Calculated properties

Compound, Space group, Case, Method, "Distance from the N atom to its nearest neighbour, Y (charge -1) [Å]", Displacement of the N atom from the lattice site (charge -1) [Å]
cubic Y2O3, Ia-3, N on O's site, DFT-HSE06, 2.20, 0.02